V2MoMn in Fm-3m, Ti replacing vanadium, 12.5% Ti | r2SCAN-L | average DOS within approximately ±0.4 eV of the Fermi level 0.786 states/eV per atom
NaCl-type scandium monosulfide, Li replacing Sc, 6.25% Li | DFT (PBEsol) | average DOS within approximately ±0.4 eV of the Fermi level 0.478 states/eV per atom
HfZrSn in P4/nmm, Ge replacing Sn, 1 in 8 | r2SCAN meta-GGA | average DOS within approximately ±0.4 eV of the Fermi level 0.739 states/eV per atom
Ta2NbIr in P4_2/mmc, neutral missing Ir atom, 32-atom cell | HSE06 hybrid DFT | average DOS within approximately ±0.4 eV of the Fermi level 0.526 states/eV per atom
BaPdAg2In4 in R-3m | r2SCAN meta-GGA | average DOS within approximately ±0.4 eV of the Fermi level 0.388 states/eV per atom
CaYRhGa in Amm2 | r2SCAN+rVV10 | average DOS within approximately ±0.4 eV of the Fermi level 0.655 states/eV per atom
Ba2Pt5Au5 in Pmmm, Ag substituting for Au (6-fold site), 1 in 10 | HSE06 hybrid DFT | average DOS within approximately ±0.4 eV of the Fermi level 0.299 states/eV per atom
MoV3Se8 in Pm, neutral missing vanadium atom (site 1 of 3), 24-atom cell | DFT-LDA | average DOS within approximately ±0.4 eV of the Fermi level 0.583 states/eV per atom | cell spin magnetic moment 0.004 μB | maximum spin magnetic moment on a single atom 0.001 μB
Rb2OsF6 in P-3m1 | DFT-LDA | average DOS within approximately ±0.4 eV of the Fermi level 0.466 states/eV per atom | spin polarisation near the Fermi level -96.74 % | maximum spin magnetic moment on a single atom 1.401 μB
CoPt4Pd in P4/mmm | DFT (PBEsol) | average DOS within approximately ±0.4 eV of the Fermi level 1.357 states/eV per atom | spin polarisation near the Fermi level -12.36 % | maximum spin magnetic moment on a single atom 1.971 μB
MAX-phase niobium gallium carbide, Zn replacing Ga, 1 in 8 | TM | average DOS within approximately ±0.4 eV of the Fermi level 0.398 states/eV per atom
Hf3Ir3Co3Al2In in Imm2 | vdW-DF2 | average DOS within approximately ±0.4 eV of the Fermi level 0.432 states/eV per atom | spin polarisation near the Fermi level 33.89 % | maximum spin magnetic moment on a single atom 0.949 μB
PbGe2Se3 in Cmcm | DFT-LDA | average DOS within approximately ±0.4 eV of the Fermi level 0.208 states/eV per atom
Cu6BiO8 in Fm-3m, neutral interstitial Bi, 30-atom cell | r2SCAN meta-GGA | average DOS within approximately ±0.4 eV of the Fermi level 0.657 states/eV per atom
LaYRu4 in F-43m, Mn replacing Ru, 1 in 16 | DFT (PBEsol) | average DOS within approximately ±0.4 eV of the Fermi level 1.266 states/eV per atom | spin polarisation near the Fermi level -0.75 % | maximum spin magnetic moment on a single atom 2.925 μB
Sr2RuZnO6 in C2/m, K replacing Sr, 1 in 8 | BEEF-vdW | average DOS within approximately ±0.4 eV of the Fermi level 0.381 states/eV per atom | spin polarisation near the Fermi level 74.01 % | cell spin magnetic moment 7 μB | maximum spin magnetic moment on a single atom 1.135 μB
Ba4Ca3Mg in P4/mmm, neutral missing Ca atom (12-fold site), 32-atom cell | HSE06 hybrid DFT | average DOS within approximately ±0.4 eV of the Fermi level 1.126 states/eV per atom
HfPtNiZn in F-43m, Ti substituting for Hf, 12.5% Ti | HSE06 hybrid DFT | average DOS within approximately ±0.4 eV of the Fermi level 0.473 states/eV per atom
CuSbSnS4 in Imma, neutral interstitial S, 28-atom cell | DFT (PBEsol) | average DOS within approximately ±0.4 eV of the Fermi level 0.159 states/eV per atom
CdI2-type palladium ditelluride | r2SCAN meta-GGA | average DOS within approximately ±0.4 eV of the Fermi level 0.439 states/eV per atom
PuNiC2 in Amm2, S replacing C, 25% S | TM (remark: doubtful: the average over energy may be far from the value at the Fermi level itself, and can even change the other way) | average DOS within approximately ±0.4 eV of the Fermi level 1.010 states/eV per atom
CrCuAl in P4/nmm, Zn replacing Al, 1 in 8 | HISS | average DOS within approximately ±0.4 eV of the Fermi level 0.197 states/eV per atom
Sr2Ag3AlSn4 in P-4m2, neutral Ag on the Sn site (site 1 of 3), 30-atom cell | r2SCAN+D3(BJ)-ATM | average DOS within approximately ±0.4 eV of the Fermi level 0.278 states/eV per atom
SrNiGe3 in I4mm, neutral missing Ge atom (6-fold site), 25-atom cell | DFT (PBEsol) | average DOS within approximately ±0.4 eV of the Fermi level 0.388 states/eV per atom
hexagonal nickel nitride, P replacing N, 1 in 6 | DFT (PBEsol) | average DOS within approximately ±0.4 eV of the Fermi level 0.670 states/eV per atom
Sr2IrZn7 in P-4m2, neutral missing Sr atom, 30-atom cell | r2SCAN meta-GGA | average DOS within approximately ±0.4 eV of the Fermi level 0.473 states/eV per atom
AgInGa2 in P4/mmm | BLYP | average DOS within approximately ±0.4 eV of the Fermi level 0.365 states/eV per atom
Mg4Zn3 in P6/mmm, Ag replacing Mg (14-fold site), 1 in 24 | HSE06 hybrid DFT | average DOS within approximately ±0.4 eV of the Fermi level 0.275 states/eV per atom
V4MoCr3 in Pmmm | HSE06 hybrid DFT | average DOS within approximately ±0.4 eV of the Fermi level 0.759 states/eV per atom
Zr2Ta4C5Si in Pm, neutral N interstitial, 24-atom cell | r2SCAN+SOC | average DOS within approximately ±0.4 eV of the Fermi level 0.301 states/eV per atom
RuNi3Al4 in P4/mmm | DFT (PBEsol) | average DOS within approximately ±0.4 eV of the Fermi level 0.456 states/eV per atom
Ta2Mo2SSe7 in Pm, I replacing Se (site 4 of 7), 1 in 14 | HSE06+D3(BJ) | average DOS within approximately ±0.4 eV of the Fermi level 0.256 states/eV per atom